Sr2Ca2Zn2Bi3As in Cm
functional: PET-OMat-S (machine-learned potential)
compression modulus: 35 GPa

Cd3ZnSe2Te2 in R3m
functional: PBEsol
compression modulus: 48 GPa

La2InCuSi2 in P-6m2
functional: HSE06
compression modulus: 76 GPa

CoPtGeSi in Pmc2_1
functional: PBEsol
compression modulus: 185 GPa

CdHg3Se2Te2 in Cmm2
functional: Stillinger-Weber (force field)
compression modulus: 47 GPa

In4Ga3Sb3As4 in R3m
functional: PET-OMAD-S (machine-learned potential)
compression modulus: 49 GPa

Sc2InTe2S2 in C2/m
functional: PET-OMat-S (machine-learned potential)
compression modulus: 25 GPa

MoWSe2Te2 in P-6m2
functional: rVV10
compression modulus: 46 GPa

NbTiN in P31m
functional: MACE-MPA-0 (machine-learned potential)
compression modulus: 237 GPa

Ga2FeAsS3 in Cm
functional: SevenNet-0 (machine-learned potential)
remark: not the ground state
compression modulus: 25 GPa

SrIr2As2 in I4/mmm
functional: PBEsol
compression modulus: 101 GPa

In4AlP3As2 in R3m
functional: PBEsol
compression modulus: 65 GPa

Sr2MnMgO2Se2 in Cm
functional: PET-OMat-S (machine-learned potential)
compression modulus: 53 GPa

GaIn4N5 in Imm2
functional: PBEsol
compression modulus: 143 GPa

Hf4Sn2Bi3Sb3 in Fmm2
functional: MACE-MPA-0 (machine-learned potential)
compression modulus: 86 GPa

Zn3Ru in P6_3/mmc
functional: MACE-MPA-0 (machine-learned potential)
compression modulus: 136 GPa